Formula & System & Functional & Remark & Mean bond length from Cd to the ligand's OH [Å] & Average Cd–OH bond length [Å] & Mean Cd–O(water) bond distance [Å] & Total number of HBs donated to the outer solvating waters & Number of hydrogen bonds accepted from outer-sphere water molecules \\
\hline
[Cd(H2O2)(OH)2(H2O)3] dissolved in water & octahedral, singlet, ligand bound by 1 OH, protonated at O and coordinated O; ligand, in any protonation state: peroxide & B3LYP-D4/C-PCM with 12 explicit outer waters & a species often fell apart among outer waters & 2.682 & 2.216 & 2.389 & 8 & 5 \\